## Mo at the Σ11 (113)[1-10] STGB of Cu (fcc), substituting for Cu, 3.14 solute atoms per nm²
LDA results
remark: the functionals differ on the solute's moment
magnetic moment of the Mo solute: 0.00 Bohr magnetons